CHP (R3m, no. 160) | r²SCAN+rVV10 | ΔHf: 0.1 eV/atom
SrPd2As2 (strontium palladium arsenide) (P4/nmm, no. 129) | r²SCAN | ΔHf: -0.8 eV/atom
SmThGe2 (samarium thorium germanide) (Cmcm, no. 63) | r²SCAN | ΔHf: -0.9 eV/atom
RbMgAs (rubidium magnesium arsenide) (P4/nmm, no. 129) | r²SCAN+rVV10 | ΔHf: -0.8 eV/atom
Mg5Zn2O7 (C2/m) | r²SCAN | ΔHf: -2.6 eV/atom
ScBO (R-3m, no. 166) | r²SCAN+rVV10 | ΔHf: -2.2 eV/atom
Rb2NiTeO6 (P-3m1) | r²SCAN+U | ΔHf: -1.3 eV/atom
Y5NiBi2 (Pnma) | GGA-PBEsol | ΔHf: -0.7 eV/atom
FeSbO3 (R-3) | r²SCAN+U | ΔHf: -1.6 eV/atom
KNa2LaPd6B2 (R3m, no. 160) | r²SCAN | ΔHf: -0.4 eV/atom
ordered MgTe0.08S0.92 (Immm, no. 71) | r²SCAN | ΔHf: -1.5 eV/atom
SbAsTe3 (C2/m, no. 12) | r²SCAN+rVV10 | ΔHf: -0.1 eV/atom
GaZr4Sn3Te2Se2 (P21/m, no. 11) | r²SCAN | ΔHf: -0.9 eV/atom
Pt3Te5Se (P31m) | r²SCAN+rVV10 | ΔHf: -0.4 eV/atom
Dy6Ni16Be7 (Fm-3m) | r²SCAN | ΔHf: -0.4 eV/atom
SrZr4CN4 (R-3m, no. 166) | r²SCAN | ΔHf: -1.6 eV/atom
CaLaCoNiAl4 (P21/m, no. 11) | r²SCAN | ΔHf: -0.5 eV/atom
CsAl3Sb2Te2 (P42/mmc, no. 131) | HSE06+D3 | ΔHf: -0.5 eV/atom
Cs2MgSn intermetallic (Cmcm, no. 63) | r²SCAN | ΔHf: -0.2 eV/atom
HgSO4 (Pmn21, no. 31) | r²SCAN+rVV10 | ΔHf: -1.2 eV/atom; vs lab value: formation enthalpy = -704 kJ/mol (orthorhombic)
Cu2HgSiSe2S2 (C2, no. 5) | r²SCAN+rVV10 | ΔHf: -0.4 eV/atom
Zr2Sn2C (zirconium tin carbide) (P-3m1, no. 164) | r²SCAN | ΔHf: -0.5 eV/atom
TaRe3N6 (P63/mcm) | r²SCAN | ΔHf: -0.3 eV/atom
BiZr2O2 (bismuth zirconium oxide) (I4/mmm, no. 139) | r²SCAN | ΔHf: -2.4 eV/atom
Be4ThN4 (beryllium thorium nitride) (Cmmm, no. 65) | r²SCAN | ΔHf: -1.3 eV/atom
Pb8Ti15TcO39N (Cm, no. 8) | r²SCANh | ΔHf: -2.7 eV/atom
LiCaLaWO6 (P-1, no. 2) | r²SCAN | ΔHf: -3.0 eV/atom
Sc2Zr4GeSe12 (C2/m) | r²SCAN | ΔHf: -1.5 eV/atom
Pb8BiNb5Se19 (lead bismuth niobium selenide) (Amm2, no. 38), spin-paired calculation | r²SCAN+rVV10 | ΔHf: -0.8 eV/atom
LiCu4Mg5(SO4)5F5 (P-1, no. 2) | r²SCAN | ΔHf: -2.0 eV/atom
La3N4H3 (I4mm, no. 107) | r²SCAN | ΔHf: -1.0 eV/atom
Ru3PtAl4 intermetallic (Pmmm, no. 47) | r²SCAN | ΔHf: -0.9 eV/atom